1. a-SiO2 with a surface OH coverage of 4.1 per nm², reaction O-H* + Ru(EtCp)2 → O-Ru(EtCp)* + EtCpH (Ru(EtCp)2 = bis(ethylcyclopentadienyl)ruthenium) at a full inhibitor layer of acetylacetone (enol) (bound by Hacac → C5H7O2* + H*; 0.7 per nm²), 1.45 nm² surface unit cell, gas-phase pressure of 10 Pa: transition-state theory on ωB97M-V//r2SCAN+rVV10 (remark: not checked against measurements; one patch of a glass that a learned potential made; the slab has a lower form; with estimated vibrations) Arrhenius activation energy of the surface reaction starting from the adsorbed state at 250 °C 2.26 eV, log10 of the rate constant from the adsorbed state in s⁻¹ at 250 °C -10.7, log10 kr (reverse reaction, kr in s⁻¹) at 250 °C 1.5, Arrhenius activation energy for desorption of the gaseous product at 250 °C 1.89 eV, base-10 logarithm of the product desorption rate constant in s⁻¹ at 250 °C -0.5, log10 of the gross forward rate per site in s⁻¹ at 250 °C, not corrected for the reverse reaction -15.1
2. amorphous Si3N4 surface with 4.3 NH2 nm⁻² and 4.3 NH nm⁻², reaction triazole → C2H2N3* + H* (by N-H scission, opening one of the surface's Si-N bonds; triazole = 1,2,4-triazole), 1.16 nm² surface unit cell, gas-phase pressure of 10 Pa: transition-state theory on r2SCAN+rVV10 (remark: this method missed its lab check on sticking probabilities; a lower path may exist; an unconfirmed saddle; its edge-sharing tetrahedra may be unusually reactive; one patch of a glass that a learned potential made; the slab has a lower form; with estimated vibrations) Arrhenius activation energy of the surface reaction starting from the adsorbed state at 250 °C 0.88 eV, log10 A (s⁻¹), reaction from the adsorbed state, 250 °C 12.4, log10 of the rate constant from the adsorbed state in s⁻¹ at 250 °C 3.9, log10 kr (reverse reaction, kr in s⁻¹) at 250 °C 5.7, log10 of the gross forward rate per site in s⁻¹ at 250 °C, not corrected for the reverse reaction 0.7
3. clean W(110), reaction HfCl4 → HfCl3* + Cl* at a full inhibitor layer of acetylacetone (enol) (bound by Hacac → C5H7O2* + ½ H2; 2.7 per nm²), less one molecule per cell,, 1.48 nm² surface unit cell, gas-phase pressure of 10 Pa: transition-state theory on rev-vdW-DF2//r2SCAN+rVV10 (remark: not checked against measurements; with estimated vibrations) Arrhenius activation energy of the surface reaction starting from the adsorbed state at 250 °C 0.15 eV, log10 of the rate constant from the adsorbed state in s⁻¹ at 250 °C 11.7, log10 kr (reverse reaction, kr in s⁻¹) at 250 °C 12.0, log10 of the gross forward rate per site in s⁻¹ at 250 °C, not corrected for the reverse reaction 4.1
4. a-Al2O3 with a surface OH coverage of 7.2 per nm², reaction O-H* + MoOCl4 → O-MoOCl3* + HCl at a full inhibitor layer of acetylacetone (enol) (bound by Hacac + OH* → C5H7O2* + H2O; 3.6 per nm²), 1.11 nm² surface unit cell, gas-phase pressure of 10 Pa: transition-state theory on r2SCAN+rVV10 (remark: not checked against measurements; from a constrained structure, not a true saddle; one patch of a glass that a learned potential made; the adsorbed precursor is ionized, so this holds only at about one per cell; the slab has a lower form; with estimated vibrations) Arrhenius activation energy of the surface reaction starting from the adsorbed state at 400 °C 2.02 eV, log10 A (s⁻¹), reaction from the adsorbed state, 400 °C 12.3, log10 of the rate constant from the adsorbed state in s⁻¹ at 400 °C -2.8
5. clean Ru(0001), reaction HfCp2Cl2 → C10H9Cl2Hf* + H* (by C-H scission; HfCp2Cl2 = dichlorobis(cyclopentadienyl)hafnium) at a full inhibitor layer of acetylacetone (enol) (bound by Hacac → C5H7O2* + ½ H2; 2.5 per nm²), less one molecule per cell,, 1.57 nm² surface unit cell, gas-phase pressure of 10 Pa: transition-state theory on r2SCAN+rVV10 (remark: not checked against measurements; with estimated vibrations) Arrhenius activation energy of the surface reaction starting from the adsorbed state at 250 °C 0.85 eV, log10 A (s⁻¹), reaction from the adsorbed state, 250 °C 13.1, log10 of the rate constant from the adsorbed state in s⁻¹ at 250 °C 4.9, log10 kr (reverse reaction, kr in s⁻¹) at 250 °C 9.3, log10 of the probability of reaction per gas-surface collision at 250 °C -1.6